DFT results

When the (010) surface of double perovskite IrLa2NaO6 (O termination above O and La, from the bulk band edges) is calculated with HSE06 hybrid DFT, the electron affinity is 4.00 eV.

When the (111) surface of anti-bixbyite Ca3N2 (3 Ca termination above 3 Ca and 3 Ca, from the bulk band edges) is calculated with HSE06 hybrid DFT, the electron affinity is 0.76 eV.

When the (100) surface of elpasolite YNaRb2F6 (half a layer of Rb2F2 termination above NaYF4, from the bulk band edges) is calculated with HSE06 hybrid DFT, the electron affinity is -0.35 eV.

We ran r2SCAN+U on the (10-11) surface of FeCuO3 (#148) (O termination above Cu, O and Fe, from the bulk band edges) and found that its electron affinity is 5.78 eV.

When the (021) surface of C2H4LiO5P (#14) (H termination above half a layer of H, LiO and 2 O, from the bulk band edges) is calculated with HSE06 hybrid DFT, the electron affinity is 0.79 eV.

We ran r2SCAN meta-GGA on the (101) surface of ZrHfO4 (#109) (2 O termination above 2 O and Hf3Zr, from the bulk band edges) and found that its electron affinity is 2.74 eV.

We ran r2SCAN meta-GGA on the (100) surface of Cr2CoSe4 (#12) (half a layer of Co termination above Se, from the bulk band edges) and found that its electron affinity is 3.94 eV.

We ran HSE06 hybrid DFT on the (010) surface of OsY6I10 (#2) (I termination above I and YI, from the bulk band edges) and found that its electron affinity is 3.67 eV.